A (0001) slab of Na₂TaW₅N₈ (space group P6₃/mmc) was studied in RPBE, where its ΔE_O (RPBE) equals 1.31 eV.
A (110) slab of MnIr₄Ga₃ (space group Im3̄m) (slab: large) was studied in RPBE, where its ΔE_O (RPBE) equals 0.40 eV.
Within RPBE, the (010) surface of TlRh2O4 (space group Pmmn) (slab: large) (remark: relaxed again to a volume 8% larger than its try's) is found to have a ΔE_O (RPBE) of 3.14 eV, a ΔE_Cl (RPBE) of -0.21 eV and a difference in energy of adsorption (O minus Cl) at the GGA-RPBE level of 3.36 eV.
A (010) slab of TaNiPd₄Au₄ (space group Cmmm) was studied in RPBE, where its ΔE_O (RPBE) equals 3.00 eV.
A (101̄2) slab of Ag₂PbTe₃ (space group P3̄m1) was studied in RPBE, where its ΔE_O (RPBE) equals 1.45 eV.
A (130) slab of Co₃Ni₂Pt (space group C2) (slab: large) was studied in RPBE, where its ΔE_O (RPBE) equals 0.11 eV.
A (102) slab of Ta₂Ru₄SnGe (space group I4₁/amd) was studied in RPBE, where its ΔE_O (RPBE) equals -0.96 eV, its ΔE_C (RPBE) equals 2.38 eV and its difference in energy of adsorption (C minus O) at the GGA-RPBE level equals 3.34 eV.
Within RPBE, the (1110) surface of TiNi6Pt4ZnAl8 (space group I4/mmm) is found to have a ΔE_O (RPBE) of -0.82 eV.